wurtzite ZnO(10-10) (initially clean) at a coverage of 3.0 HF/nm², removal of one surface atom as ZnF2(g), surface area of 1.34 nm² per cell by HSE06//r2SCAN+rVV10 (remark: not checked against measurements; an upper bound) => removal energy (at the easiest site found, with any ligands taken from the surface) 3.11 eV
clean stepped Si(001)-2×1 with rebonded SB steps, reaction Si3H8(g) → SiH(SiH3)2* + H* (dissociative adsorption) at two neighbouring rebonded atoms at a step's foot (bare Si and bare Si), A = 4.73 nm² per surface cell by transition-state theory on HSE06-D3(BJ)//r2SCAN+rVV10 (remark: r2SCAN+rVV10 missed its lab check on barriers; other bonds change too; the steps were kept buckled, though a level form with spins is lower in some methods) => log10 of the rate of crossing the barrier in s⁻¹ (from the gas at 1 Torr, per free site, 1000 °C) 4.5, log10 of the rate constant of crossing the barrier in s⁻¹ (from the adsorbed state, 400 °C) 11.4, log10 of the rate constant of crossing the barrier in s⁻¹ (from the adsorbed state, 600 °C) 11.7, log10 of the rate constant of crossing the barrier in s⁻¹ (from the adsorbed state, 800 °C) 11.9, log10 of the rate constant of crossing the barrier in s⁻¹ (from the adsorbed state, 1000 °C) 12.0
dissociative ionization of gaseous CH₃CF₃ to CF₃⁺ + CH₃ + 2e⁻ by electron impact, parent molecule: 1,1,1-trifluoroethane by B2GP-PLYP-D3(BJ)//ωB97X-D3(BJ) (remark: this method's mean absolute error is over its lab check's limit) => thermochemical threshold energy at 0 K 13.33 eV
free pair of neutral beryllium and tantalum atoms, pair energy minus the sum of the isolated-atom energies, lowest state found by scalar-relativistic Hartree-Fock (remark: not checked against measurements; lacks spin-orbit coupling, which matters here) => interaction energy (1.3 Å apart) 12.22 eV, interaction energy (1.4 Å apart) 8.915 eV, interaction energy (1.5 Å apart) 6.535 eV, interaction energy (1.6 Å apart) 4.465 eV, interaction energy (1.8 Å apart) 1.805 eV, interaction energy (2 Å apart) 0.376 eV